Calculated properties

With PBE+D3(BJ), we obtain for W3ReS6Se2 [#156] (remark: doubtful: the cell and its end members may not have kept one structure) an energy of mixing from W2S3Se and Re2S3Se in the P3m1 structure of 13.25 meV/atom. Calculations on WReS3Se [#156] with GGA-PBE (remark: doubtful: it includes the strain energy of another functional's geometry) yield an energy of mixing from W2S3Se and Re2S3Se in the P3m1 structure of 16.24 meV/atom.